First-principles data

BN [F-43m], Be on B's site next to a vacancy of N, charge -1, spin 1/2, about Cs symmetry by r2SCAN on HSE06 geometries → net spin on all the B atoms 0.83 electrons, net spin on all the Be atoms 0.03 electrons, net spin on all the N atoms 0.14 electrons
Hf₀.₅Zr₀.₅O₂, tetragonal, S.G. P42/nmc, -1% biaxial strain relative to the polar phase's (101) plane, lowest-energy orientation for this phase, one Hf₁₆Zr₁₆O₆₄ SQS cell by HSE06 on r2SCAN+rVV10 geometries (remark: not checked against measurements) → highest filled level relative to the polar Pca21 film's (aligned at the anions) -0.14 eV, lowest empty level relative to the polar Pca21 film's (aligned at the anions) 0.09 eV
rutile (titanium dioxide), titanium-site ruthenium (RuTi), charge +2, spin 1, about C2 symmetry, nucleus: O with 1 Ru at 1.93 Å and 2 Ti at 1.98 to 2.03 Å, 1.93 Å from the atom with the most spin, mean of 2 alike by HSE06 → principal ¹⁷O hyperfine value (smallest in size) -4.76 MHz, principal ¹⁷O hyperfine value (middle in size) 7.79 MHz, principal ¹⁷O hyperfine value (largest in size) -20.3 MHz, core-polarization part of the isotropic ¹⁷O hyperfine coupling 10.1 MHz
tetragonal strontium titanate [I4/mcm, #140], titanium-site osmium (OsTi), charge +2, spin 1, about C1 symmetry, nucleus: Ti with 6 O at 1.88 to 2.01 Å, 3.94 Å from the atom with the most spin by r2SCAN on HSE06 geometries (remark: not checked against measurements; some of the distortion may be the host's own) → quadrupole coupling eQVzz/h of ⁴⁷Ti 9.37 MHz